Simulation summary

Task: estimate the HSE06 result for a Zn atom (bonded to 4 O at 1.90 to 2.11 Å; 7.1 Å into the amorphous In3GaZn2O8 from the interface) in a stack of amorphous Al$_2$O$_3$/amorphous In$_3$GaZn$_2$O$_8$ heterostructure (remark: one small model of the interface).
Answer: IAO atomic charge of zinc in the electronic ground state 1.50 e

Q: What does r2SCAN give for a fluorine–boron defect pair (F$_\text{O}$–B$_\text{Si}$) in hafnon (HfSiO$_4$) (charge 0, Cs symmetry, local vibrational mode: the 2nd highest of 3) (remark: may lie within the host's longitudinal optical band)?
A: The fraction of the mode's kinetic energy localized on the defect's B atom is 0.48, the fractional contribution to the mode's kinetic energy from the larger contributor of 2 oxygen atoms 1.40 Å from the defect's boron is 0.11, the fraction of the mode's kinetic energy on an O atom 1.40 Å from the defect's B (smaller fraction of 2 such atoms) is 0.11 and the angle between the c axis and the displacement of the defect B atom is 90 deg.

Task: estimate the r²SCAN + T-matrix and Boltzmann transport result for a substitutional chlorine impurity at the nitrogen site in GaN (q = +2, defect density 1×10²⁰ cm⁻³, without phonon-carrier scattering, orientational average) (remark: this method missed its lab check on dopants that give free carriers; the defect's scattering is probably a little low).
Answer: lattice contribution to thermal conductivity at 300 K including boundary scattering with L$_b$ = 20 nm 15.3 W/(m K), lattice contribution to thermal conductivity at 300 K including boundary scattering with L$_b$ = 100 nm 32.4 W/(m K) and lattice contribution to thermal conductivity at 300 K including boundary scattering with L$_b$ = 1000 nm 63.2 W/(m K)

Q: What does LAK ΔSCF on r²SCAN geometries give for an O atom (of a hydroxyl; neighbours Zn at 2.04 Å (which has 4 O), In at 2.17 Å (5 O), In at 2.25 Å (6 O); H at 1.006 Å; 1.01 Å from the defect) at interstitial H (charge -1; as a hydroxyl; nearest metals Zn at 2.7 Å, In at 2.8 Å, In at 2.8 Å, In at 2.8 Å and Zn at 2.9 Å) in amorphous mixed oxide of indium, gallium and zinc in the atomic proportions 5:1:3 (remark: a learned potential made the glass; it may ionize in a larger cell; metals trap two of the electrons, and in HSE06 such forms are almost never as stable as charge +1; includes a lasting rearrangement of the glass; without the cell's charged background, about 0.2 eV higher per unit of positive charge)?
A: The O 1s chemical shift in binding energy, referenced to the average of all O sites in the defect-free film is 1.24 eV.